DFT results

Task: estimate the MACE-MPA-0 (machine-learned potential) result for the (010) surface of ScCu2InO4 (C2/m) (4.8 Å film).
Answer: surface energy γ 0.99 J m-2

Q: What does revPBE give for a (010) slab of orthorhombic TiO$_{2}$ (Pnma) (5.6 Å thin film)?
A: The surface energy γ is 0.14 J m-2.
Experiment gives TiO2 (rutile, P42/mnm) a mean surface energy of 2.2 J/m² (calorimetry).

Q: What does MACE-MPA-0 (machine-learned potential) give for a (001) slab of monoclinic TiHfO$_{4}$ (C2/m) (7.2 Å thin film)?
A: The surface energy γ is 1.65 J m-2.

Task: estimate the PBE result for a (010) slab of orthorhombic IrRuGe$_{2}$ (Pmn2$_{1}$) (5.9 Å thin film) (remark: doubtful: it includes the strain energy of another functional's geometry).
Answer: surface energy γ 2.10 J m-2

Q: What does PET-OMat-S (machine-learned potential) give for a (11$\bar{2}$0) slab of rhombohedral YLa (R3m) (7.4 Å thin film)?
A: The surface energy γ is 0.82 J m-2.

Task: estimate the PET-OMat-S (machine-learned potential) result for a (10$\bar{1}$0) slab of trigonal FeTiS$_{2}$ (P$\bar{3}$m1) (11.6 Å thin film).
Answer: surface energy γ 0.48 J m-2

Task: estimate the optB88-vdW result for a (100) slab of tetragonal InPd$_{2}$Lu$_{2}$ (P4/mbm) (11.4 Å thin film) (remark: doubtful: it includes the strain energy of another functional's geometry).
Answer: surface energy γ 1.49 J m-2

Task: estimate the PBE result for a (10$\bar{1}$0) slab of trigonal ZnMg$_{2}$O$_{3}$ (P$\bar{3}$m1) (10.4 Å thin film) (remark: doubtful: it includes the strain energy of another functional's geometry).
Answer: surface energy γ 2.84 J m-2